Calculated properties

- galena (PbS) (Fm-3m), interstitial Fe: r²SCAN+rVV10 (remark: a lower state may be missing) number of unpaired electrons in the +3 charge state 5, number of unpaired electrons in the +2 charge state 4, number of unpaired electrons in the +1 charge state 3, local magnetic moment on the Fe atom in charge state +3, within its PAW sphere 3.56 μ_B, local magnetic moment on the Fe atom in charge state +2, within its PAW sphere 3.24 μ_B, local magnetic moment on the Fe atom in charge state +1, within its PAW sphere 2.90 μ_B
- PbZrO3 (Pbam), interstitial P: r²SCAN with HSE06 band edges (remark: a lower state may be missing; the host's gap is unsure) (3+/1-) charge transition level above the VBM 2.58 eV, (3+/1-) charge transition level below the CBM 1.27 eV, (1-/3-) charge transition level above the VBM 2.83 eV, (1-/3-) charge transition level below the CBM 1.03 eV
- Re (P63/mmc), free-standing 2.95 nm thick (10-11) film, 28 atomic layers, both faces Re-terminated and cut 0.35 Å above the next layer: r²SCAN (remark: not checked against measurements) formation energy per atom relative to the parent bulk crystal at 0 K 0.221 eV/atom, surface excess energy based on nominal area at 0 K 3.55 J m⁻²
- Ir(111), with a quarter layer of O in fcc hollows (2×2), band of the Ir-C stretch of CH2 bonded to C and Ir (one mode per cell) at the reacting site after the step Ru(EtCp)2 → C14H17Ru* + H* (Ru(EtCp)2 dissociates at a C-H bond of an ethyl's CH3), 1.0 nm² cell: r²SCAN+rVV10 (remark: such values missed their lab check in r2SCAN+rVV10; the product may have lower forms) harmonic vibrational frequency 548 1/cm
- SiH3SiH2 adsorbed on Co/Si-terminated CoSi(100) precovered with 1.9 (Cp) per nm², 1.56 nm² cell: RPBE//rev-vdW-DF2 (remark: the same calculation in rev-vdW-DF2 missed its lab check on clean surfaces) reaction energy of formation from gaseous SiH4 and gaseous H2 -1.36 eV
- Cu(CH3) adsorbed on the Al/Cu-terminated (101) surface of θ-CuAl2: RPBE//rev-vdW-DF2 (remark: the same calculation in rev-vdW-DF2 missed its lab check) formation energy E_f with respect to solid copper and gaseous CH4 and H2 0.79 eV
- SiHCl3(ads) → SiHCl2(ads) + Cl(ads) on Si-terminated IrSi(011), axes b < a < c, at an Si precoverage of 7.6 nm⁻², surface cell area 1.57 nm²: rev-vdW-DF2 (remark: this method missed its lab check on clean surfaces' barriers; the clean surface's value is doubtful; the saddle is mainly another motion than the bond's breaking) ΔE_TS relative to the clean surface (gas-phase reference for both) 0.27 eV
- O interstitial near the o-Hf0.5Zr0.5O2(100)/a-SiO2 interface, 1.6 Å into the orthorhombic Hf0.5Zr0.5O2 from interface 2, bonded to 2 Hf + 1 O + 1 Zr at charge +2, bonded to 1 Hf + 2 Zr at charge -2: HSE06 (remark: one site in one model; its depth differs with its charge) net spin magnetic moment in charge state +2 0.00 μ_B, distance from the O atom to its nearest bonded neighbour, O, charge state +2 1.448 Å, IAO charge of the O atom, charge state +2 -0.42 e
- isolated Mn adatom on clean wurtzite ZnO(10-10): r²SCAN+rVV10 shortest adatom–O bond length at the saddle point of the hop with the lowest activation energy 1.98 Å, height h at the TS of the most favorable hop, above the top atom of the clean surface 1.46 Å, Bader charge at the transition state for the most favourable hop 0.67 e, absolute Hirshfeld spin moment of the adatom at the saddle point of the easiest hop 4.98 μ_B
- amorphous In-Ga oxide (In:Ga = 1:2), In atom (bonded to 6 O; 3.86 Å from the defect) at an O vacancy holding two H (charge 0; as two H on metals; the missing O was bonded to 3 Ga; nearest metals Ga at 1.9 Å, Ga at 2.3 Å, Ga at 2.7 Å, Ga at 3.0 Å and Ga at 3.3 Å): r²SCAN (remark: not checked against measurements; a learned potential made the glass; includes a lasting rearrangement of the glass; with the core hole its sign may differ) In 1s binding energy shift in the initial-state approximation, relative to the In mean in the pristine film -0.75 eV, initial-state ΔBE(In 1s) vs. the same atom without the defect -0.17 eV
- the reaction Al(N(CH3)2)3* → Al(N(CH3)2)2* + N(CH3)2* on Al/Ni-terminated NiAl(110) precovered with 3.0 (Cp) per nm², 1.64 nm² cell: RPBE//rev-vdW-DF2 (remark: the layer rearranges into a higher form than its reference, and a lower one may exist) E_TS relative to the gas-phase reactant 2.36 eV
- α-gallium mononitride, pair made of a boron-for-gallium substitution and a beryllium-for-gallium substitution, lowest-energy configuration for each charge state: DD-r²SCAN (remark: not checked against measurements) lowest eigenvalue of the elastic dipole tensor in charge state 0 (positive for lattice expansion) -23.1 eV, intermediate eigenvalue of the elastic dipole tensor in charge state 0 (positive for lattice expansion) -23.0 eV, largest principal value of the elastic dipole tensor in charge state 0 (positive for lattice expansion) -14.4 eV
- ruthenium monosilicide (RuSi) (Pm-3m), shear plane (112), shear direction [-1-11], remaining stresses zero: RPBE shear force per unit deformed area at 1.4% shear strain 1.58 GPa, shear force per unit deformed area at 3.5% shear strain 4.10 GPa, shear force per unit deformed area at 7% shear strain 8.65 GPa, shear force per unit deformed area at 10.5% shear strain 12.8 GPa, shear force per unit deformed area at 14% shear strain 15.3 GPa
- reaction Ru(Me-amd)2(CO)2* → Ru(CH3NC(CH3)NCH2)(Me-amd)(CO)2* + H* on Ru(0001) precovered with 12.6 Si per nm², 1.59 nm² cell, Me-amd: N,N'-dimethylacetamidinate: rev-vdW-DF2 (remark: this method puts whole depositions too far uphill; the surface itself rearranges; an adsorbed state may be short-lived; the layer rearranges into a higher form than its reference, and a lower one may exist; the layer has a lower arrangement that the search missed; the search may have missed a lower arrangement of the layer) reaction energy at infinite separation of the adsorbed species -2.60 eV
- the aqueous reaction NH2OH + Si(SiH3)4 → Si(ONH2)(SiH3)3 + SiH4, undissociated molecules at 1 mol/L in pure water, no explicit solvent: ωB97M-V/SMD//B3LYP-D4 (remark: checked against only a few measurements) G(products) − G(reactants) at 25 °C -43.6 kJ/mol, E_el(products) − E_el(reactants) -34.3 kJ/mol
- baddeleyite-type hafnium dioxide, pair made of a carbon-for-oxygen substitution and a niobium-for-hafnium substitution, charge 0, spin 1/2, on the O site with 4 Hf at a mean 2.20 Å, about C1 symmetry, nucleus: O with 3 Hf at 2.14 to 2.24 Å and 1 Nb at 2.23 Å, 2.53 Å from the atom with the most spin: r²SCAN on HSE06 geometries (remark: this charge is never the stable one; in a test radical the isotropic part was over 25% off the all-electron value) isotropic hyperfine interaction with the oxygen-17 nucleus -31.5 MHz, electron–nuclear dipolar coupling constant T for ¹⁷O (A∥ = A_iso + 2T) -11.1 MHz
- a 2-atom Ru cluster on α-cristobalite SiO2(101) with 4.9 Cl per nm²: r²SCAN+rVV10 (remark: this method missed its lab check; reactions weren't searched for, so a lower one may exist) relative energy of the surface-bond-cleaving geometry versus the lowest-lying intact geometry -2.43 eV
- the reaction NiCp(NO)* → Ni(Cp)* + NO* on Si-terminated NiSi2(111) precovered with 5.2 CH3 per nm², 1.15 nm² cell: rev-vdW-DF2 (remark: this method missed its lab check on clean surfaces' barriers) barrier height from the adsorbed reactant to the transition state 0.56 eV, E_TS relative to the gas-phase reactant -0.45 eV
- amorphous In-Ga-Zn-O (In:Ga:Zn = 1:3:6), O atom (bonded to 1 Ga and 3 Zn; 2.83 Å from the defect) at interstitial H (charge +1; as a hydroxyl; nearest metals Zn at 2.2 Å, Zn at 2.4 Å, Ga at 2.4 Å, In at 2.7 Å and Zn at 2.8 Å): r²SCAN (remark: not checked against measurements; a learned potential made the glass; without the cell's charged background, about 0.2 eV higher per unit of positive charge; with the core hole its sign may differ) O 1s binding energy shift in the initial-state approximation, relative to the O mean in the pristine film 0.65 eV, initial-state ΔBE(O 1s) vs. the same atom without the defect 0.05 eV
- CoSi2 (Fm-3m), interstitial B, most stable site, B takes a site of Co and pushes that atom out, B next to 8 Si, host Co displaced off the lattice sites, B taken from B2H6 with release of H2: r²SCAN (remark: not checked against measurements; the lowest interstitial has a host atom off its site, which may take a high barrier to reach; in the undisturbed crystal it would dissolve less, bind to vacancies much more strongly and perhaps move faster) solution energy without ZPE correction 0.91 eV, zero-point-corrected energy of solution ΔE_sol 0.54 eV
- adsorbed Si(CH3)3(OC(CH3)(CHC(CH3)(O))) species on the (111) facet of Pt: detailed balance with unit sticking on r²SCAN+rVV10//rev-vdW-DF2 (remark: the same calculation in rev-vdW-DF2 missed its lab check on binding energies) log10 k_des (s⁻¹) at 200 °C -4.2, log10 k_des (s⁻¹) at 300 °C 0.1, log10 k_des (s⁻¹) at 400 °C 3.0
- Al(100) slab, initially bare, with N surface coverage of 9.4 atoms per square nanometre, reaction NH3(g) → N(surface) + 3/2 H2(g), 1.27 nm² surface cell: r²SCAN+rVV10 (remark: this method missed its lab check; a rebuilt layer, which a real surface needn't reach) mean differential reaction energy over the range from zero to this coverage -1.10 eV
- Al(EtCp)(CH3)2 adsorbed on Al-terminated Ni2Al3(10-11): rev-vdW-DF2 (remark: this method missed its lab check; an adsorbate's ring lies on the surface, and has nearly left its metal) adsorption energy (negative values indicate binding) -2.00 eV, formation energy E_f with respect to solid aluminum and gaseous CH4 and H2 6.20 eV
- zincblende gallium monoarsenide (F-43m), gold interstitial defect, net charge +1 e: HSE06 (remark: rough, as an atom is too loosely held to be harmonic) minimum principal value of the onsite force-constant tensor Φ_ii of the gold atom 1.4 eV/Å², on-site IFC of Au (intermediate axis) 9.2 eV/Å², on-site force constant of Au along the stiffest direction 9.2 eV/Å²